DFT results

DFT-HSE06 run on monoclinic O2Zr, La(Zr)–La(Zr) pair, charge -1, spin 1/2, about C1 symmetry, nucleus: Zr with 7 O at 2.07 to 2.20 Å, 2.18 Å from the atom with the most spin (remark: this charge is never the stable one; the isotropic part is numerically unsure by about 3 MHz; the isotropic part lacks core polarization) finished: zirconium-91 principal hyperfine coupling (smallest in magnitude) = 10.1 MHz, A(⁹¹Zr) principal value (middle in magnitude) = 11.5 MHz, ⁹¹Zr principal hyperfine coupling constant of largest magnitude = 12.4 MHz
DFT-HSE06 run on HfZrO4 (Pc), C on O's site next to Mg on Hf's site, polar orthorhombic phase, Hf and Zr in alternate (001) planes, charge -1, spin 1/2, on the O site with 2 Hf and 1 Zr at a mean 2.11 Å, about C1 symmetry, nucleus: Zr with 7 O at 2.02 to 2.28 Å and 1 C at 2.54 Å, 2.54 Å from the atom with the most spin (remark: the isotropic part is numerically unsure by about 3 MHz; the isotropic part lacks core polarization) finished: zirconium-91 principal hyperfine coupling (smallest in magnitude) = 5.42 MHz, A(⁹¹Zr) principal value (middle in magnitude) = 8.85 MHz, ⁹¹Zr principal hyperfine coupling constant of largest magnitude = 10.5 MHz